[r2SCAN] TaFe4Sn (space group F-43m, no. 216): second-order elastic constant C11 = 265 GPa, second-order elastic constant C12 = 126 GPa, second-order elastic constant C44 = 101 GPa
[r2SCAN] AuSb2O6 (space group P21/c): second-order elastic constant C44 = 51.9 GPa, second-order elastic constant C55 = 61.2 GPa, second-order elastic constant C66 = 144 GPa, second-order elastic constant C15 = -24.2 GPa, second-order elastic constant C25 = -13.7 GPa, second-order elastic constant C35 = -21.3 GPa
[r2SCAN] ScHf2Co4Si4 (space group Immm): second-order elastic constant C11 = 290 GPa, second-order elastic constant C12 = 125 GPa, second-order elastic constant C13 = 98.3 GPa, second-order elastic constant C22 = 322 GPa, second-order elastic constant C23 = 81.7 GPa, second-order elastic constant C33 = 367 GPa
[r2SCAN] Tutton salt Tl2Zn(SO4)2·6H2O: second-order elastic constant C11 = 40.5 GPa, second-order elastic constant C12 = 22.3 GPa, second-order elastic constant C13 = 24.6 GPa, second-order elastic constant C22 = 48.9 GPa, second-order elastic constant C23 = 16.3 GPa, second-order elastic constant C33 = 45.0 GPa
[r2SCAN] YPt2Al5 (space group Immm, no. 71): second-order elastic constant C44 = 51.3 GPa, second-order elastic constant C55 = 66.0 GPa, second-order elastic constant C66 = 61.4 GPa
[r2SCAN] SrPdIn2Ge (space group I4mm): second-order elastic constant C11 = 101 GPa, second-order elastic constant C12 = 31.0 GPa, second-order elastic constant C13 = 56.9 GPa, second-order elastic constant C33 = 117 GPa, second-order elastic constant C44 = 28.2 GPa, second-order elastic constant C66 = 32.9 GPa
[r2SCAN+rVV10] C32H22Cd2N6O14 (space group P-1, no. 2): second-order elastic constant C44 = 7.1 GPa, second-order elastic constant C55 = 6.6 GPa, second-order elastic constant C66 = 9.4 GPa, second-order elastic constant C14 = 1.9 GPa, second-order elastic constant C15 = -3.3 GPa, second-order elastic constant C16 = -3.0 GPa
[r2SCAN+rVV10] C8H9F2N3O4 (space group P21): second-order elastic constant C11 = 20.0 GPa, second-order elastic constant C12 = 10.1 GPa, second-order elastic constant C13 = 15.7 GPa, second-order elastic constant C22 = 28.6 GPa, second-order elastic constant C23 = 17.2 GPa, second-order elastic constant C33 = 47.1 GPa
[r2SCAN+U] Ba3Sn2VO9 (space group C2/m, no. 12): second-order elastic constant C11 = 306 GPa, second-order elastic constant C12 = 91.5 GPa, second-order elastic constant C13 = 92.5 GPa, second-order elastic constant C22 = 298 GPa, second-order elastic constant C23 = 83.5 GPa, second-order elastic constant C33 = 304 GPa
[r2SCAN] Sr2GdO4 (space group Pbam, no. 55): second-order elastic constant C44 = 47.0 GPa, second-order elastic constant C55 = 35.2 GPa, second-order elastic constant C66 = 45.3 GPa
[r2SCAN] NiAu3As8 (space group R-3): second-order elastic constant C15 = 1.1 GPa
[r2SCAN] La3Os2O10 (space group C2/m, no. 12): second-order elastic constant C44 = 62.3 GPa, second-order elastic constant C55 = 77.8 GPa, second-order elastic constant C66 = 58.3 GPa, second-order elastic constant C15 = -16.0 GPa, second-order elastic constant C25 = -1.3 GPa, second-order elastic constant C35 = 3.5 GPa
[r2SCAN] Mg3WPt12 (space group P4/mmm, no. 123): second-order elastic constant C11 = 313 GPa, second-order elastic constant C12 = 178 GPa, second-order elastic constant C13 = 178 GPa, second-order elastic constant C33 = 307 GPa, second-order elastic constant C44 = 116 GPa, second-order elastic constant C66 = 119 GPa
[r2SCAN+U] NiAl2GeO6 (space group R3, no. 146): second-order elastic constant C15 = 15.0 GPa
[r2SCAN] AgZn3GaS5 (space group P1, no. 1): second-order elastic constant C45 = -0.1 GPa, second-order elastic constant C46 = 0.2 GPa, second-order elastic constant C56 = -0.1 GPa
[r2SCAN] Pb3P4O13 (space group P-1, no. 2): second-order elastic constant C45 = 7.7 GPa, second-order elastic constant C46 = -5.3 GPa, second-order elastic constant C56 = 4.9 GPa
[r2SCAN+U] BiCr2TiO8 (space group Cmmm): second-order elastic constant C11 = 441 GPa, second-order elastic constant C12 = 14.7 GPa, second-order elastic constant C13 = 123 GPa, second-order elastic constant C22 = 423 GPa, second-order elastic constant C23 = 162 GPa, second-order elastic constant C33 = 414 GPa
[r2SCAN+U] chromium(III) fluoride (space group Fd-3m, no. 227): second-order elastic constant C11 = 108 GPa, second-order elastic constant C12 = 39.8 GPa, second-order elastic constant C44 = 50.0 GPa
[r2SCAN+rVV10] C6H6BrCdNO3 (space group P-1, no. 2): second-order elastic constant C24 = 2.0 GPa, second-order elastic constant C25 = -3.0 GPa, second-order elastic constant C26 = 14.4 GPa, second-order elastic constant C34 = 2.0 GPa, second-order elastic constant C35 = -4.5 GPa, second-order elastic constant C36 = -1.8 GPa
[r2SCAN] ZnP2O6 (space group Cc): second-order elastic constant C11 = 84.1 GPa, second-order elastic constant C12 = 23.0 GPa, second-order elastic constant C13 = 16.7 GPa, second-order elastic constant C22 = 73.0 GPa, second-order elastic constant C23 = 13.6 GPa, second-order elastic constant C33 = 56.9 GPa
[r2SCAN+rVV10] YVSeS3 (space group P-1, no. 2): second-order elastic constant C24 = 0.6 GPa, second-order elastic constant C25 = -1.1 GPa, second-order elastic constant C26 = -3.4 GPa, second-order elastic constant C34 = 1.8 GPa, second-order elastic constant C35 = 1.2 GPa, second-order elastic constant C36 = 0.4 GPa
[r2SCAN] BaSrAuGe2Si (space group Fmmm, no. 69): second-order elastic constant C44 = 29.7 GPa, second-order elastic constant C55 = 54.1 GPa, second-order elastic constant C66 = 30.5 GPa
[r2SCAN] LiLaCe2N4 (space group Cmcm, no. 63): second-order elastic constant C44 = 69.4 GPa, second-order elastic constant C55 = 69.1 GPa, second-order elastic constant C66 = 30.6 GPa
[r2SCAN] Hf2NiIr3Si4 (space group P-4m2, no. 115): second-order elastic constant C11 = 257 GPa, second-order elastic constant C12 = 179 GPa, second-order elastic constant C13 = 188 GPa, second-order elastic constant C33 = 328 GPa, second-order elastic constant C44 = 62.7 GPa, second-order elastic constant C66 = 110 GPa
[r2SCAN] Ca3Ag2Au4 (space group C2/m): second-order elastic constant C46 = 1.7 GPa
[r2SCAN] LiAg3Ru2O6 (space group C2/m): second-order elastic constant C11 = 172 GPa, second-order elastic constant C12 = 61.0 GPa, second-order elastic constant C13 = 86.0 GPa, second-order elastic constant C22 = 174 GPa, second-order elastic constant C23 = 84.3 GPa, second-order elastic constant C33 = 357 GPa
[r2SCAN+U] KV4O10 (space group Cmcm, no. 63): second-order elastic constant C11 = 242 GPa, second-order elastic constant C12 = 92.0 GPa, second-order elastic constant C13 = 38.3 GPa, second-order elastic constant C22 = 168 GPa, second-order elastic constant C23 = 36.1 GPa, second-order elastic constant C33 = 53.7 GPa
[r2SCAN] Ni2In-type ytterbium dihydride: second-order elastic constant C11 = 129 GPa, second-order elastic constant C12 = 65.9 GPa, second-order elastic constant C13 = 29.1 GPa, second-order elastic constant C33 = 96.8 GPa, second-order elastic constant C44 = 51.5 GPa
[r2SCAN] magnesium hexafluorosilicate (space group R-3, no. 148): second-order elastic constant C15 = -8.4 GPa
[r2SCAN] BaCu2Zn2 (space group C2/c, no. 15): second-order elastic constant C11 = 81.1 GPa, second-order elastic constant C12 = 42.7 GPa, second-order elastic constant C13 = 45.4 GPa, second-order elastic constant C22 = 53.5 GPa, second-order elastic constant C23 = 53.5 GPa, second-order elastic constant C33 = 67.1 GPa
[r2SCAN] Ba2Al3O6F (space group P-1): second-order elastic constant C24 = 1.5 GPa, second-order elastic constant C25 = -2.8 GPa, second-order elastic constant C26 = -4.3 GPa, second-order elastic constant C34 = 3.1 GPa, second-order elastic constant C35 = -2.6 GPa, second-order elastic constant C36 = 0.1 GPa
[r2SCAN] Ce(TeO3)2 (space group P2_1/c, no. 14): second-order elastic constant C11 = 113 GPa, second-order elastic constant C12 = 31.4 GPa, second-order elastic constant C13 = 24.1 GPa, second-order elastic constant C22 = 102 GPa, second-order elastic constant C23 = 27.3 GPa, second-order elastic constant C33 = 56.9 GPa